formula	space group	method	result
orthorhombic Bi<sub>2</sub>S<sub>2</sub>Se	Pnma, no. 62	the study of doping limits (r²SCAN+rVV10, against HSE06's band edges)	p-type doping limit above the valence-band top 0.38 eV; n-type doping limit below the conduction-band bottom 0.10 eV; higher doping limit 0.38 eV
orthorhombic MoSSe	Pnma, no. 62	the study of doping limits (r²SCAN+rVV10, against HSE06's band edges)	p-type doping limit above the valence-band top -1.54 eV; n-type doping limit below the conduction-band bottom -0.97 eV
cubic Ba<sub>2</sub>MoO<sub>6</sub>Zn	Fm-3m, no. 225	the study of doping limits (r²SCAN, against HSE06's band edges)	p-type doping limit above the valence-band top 1.65 eV; n-type doping limit below the conduction-band bottom -0.19 eV
rhombohedral Ca<sub>3</sub>Se<sub>4</sub>Sn	R-3m, no. 166	the study of doping limits (r²SCAN+rVV10, against HSE06's band edges)	p-type doping limit above the valence-band top -0.44 eV; n-type doping limit below the conduction-band bottom 1.06 eV
α-As<sub>2</sub>Se<sub>3</sub>	-	the study of doping limits (r²SCAN+rVV10, against HSE06's band edges)	p-type doping limit above the valence-band top -0.08 eV; n-type doping limit below the conduction-band bottom 0.23 eV
monoclinic HgMg<sub>2</sub>Se<sub>3</sub>	Cc, no. 9	the study of doping limits (r²SCAN+rVV10, against HSE06's band edges)	p-type doping limit above the valence-band top 0.32 eV; n-type doping limit below the conduction-band bottom -0.06 eV
tetragonal MgTe<sub>5</sub>Zn<sub>4</sub>	I-4, no. 82	the study of doping limits (r²SCAN, against HSE06's band edges)	p-type doping limit above the valence-band top -0.32 eV; n-type doping limit below the conduction-band bottom 0.41 eV
rhombohedral Pb<sub>3</sub>SnTe<sub>4</sub>	R-3m, no. 166	the study of doping limits (r²SCAN+rVV10, against HSE06's band edges)	p-type doping limit above the valence-band top -0.30 eV; n-type doping limit below the conduction-band bottom 0.29 eV